First-principles data

Formula	Case	Functional	Shortest bond from adsorbate O to surface Ru [Å]	Shortest hydrogen bond (O-H···O, from the adsorbate's H to the acceptor) [Å]	Largest change in C-O bond length on adsorption [Å]	Largest change in O-H bond length on adsorption [Å]
tBuCOOH adsorbed on Ru(0001), with a quarter layer of O in hcp hollows (2×2)	coverage 0.99 per nm², intact	r²SCAN+rVV10	2.11	1.62	-0.052	0.035